DFT results

1. monoclinic Cr$_2$V$_2$O$_7$ (C2/m, #12), neutral vanadium-on-Cr antisite, supercell of 33 atoms: PBE calculated energy gap between occupied and unoccupied states 0.059 eV